Calculated properties

rev-vdW-DF2 run on Hf2TiSi2 (C2/m) finished: calculated electronic band gap = 0.0 eV
r2SCAN meta-GGA run on Sc2BiSbO8 (Immm) finished: bulk elastic modulus = 179 GPa
HISS run on IrPdSi2(001) (P21/m), 12.1 Å thin film finished: density of states within about 0.2 eV of the Fermi energy = 0.238 states/eV per atom
DFT (PBEsol) run on NaAlI4 (I-4), (100) surface, 17.8 Å film finished: ionization energy = 6.5 eV
DFT-LDA run on NiAu4 (I4/m) (remark: doubtful: it includes the strain energy of another functional's geometry) finished: ΔHf = 0.1 eV atom⁻¹
HISS run on ZnAs2(100) (P43212), 8.0 Å thin film finished: ionization energy = 5.0 eV
HSE12s run on HfAu5(100) (C2/m), 4.4 Å thin film finished: density of states within about 0.2 eV of the Fermi energy = 0.379 states/eV per atom
MACE-MPA-0 (machine-learned potential) run on HfAuAl (P-62m) finished: mean atomic volume = 18 Å³/atom